DFT results

## LiCaLaTeO6 (space group Pc), (010) surface
r²SCAN results
surface energy per unit area: 1.1 J m-2

## Y4AlO6(AsO4) (space group Cc, No. 9), (20-1) surface
r²SCAN results
surface energy per unit area: 1.1 J m-2

## (331) LiAgAl6 surface (space group Fm-3m, No. 225)
r²SCAN results
surface energy per unit area: 0.8 J m-2

## (100) Ni7RhAs7Se8S surface (space group P1, No. 1)
r²SCAN results
surface energy per unit area: 0.5 J m-2

## (112) Zn4(O2)(SeO4)3 surface (space group I-4, No. 82)
r²SCAN results
remark: may be polar
surface energy per unit area: 0.4 J m-2

## (20-21) Mn3Fe3BP2 surface (space group P-62m, No. 189)
r²SCAN results
surface energy per unit area: 2.0 J m-2

## (311) Ca6TiO8 surface (space group Fm-3m, No. 225)
r²SCAN results
surface energy per unit area: 1.4 J m-2

## (100) KSc3O5 surface (space group Pnma, No. 62)
r²SCAN+rVV10 results
surface energy per unit area: 0.9 J m-2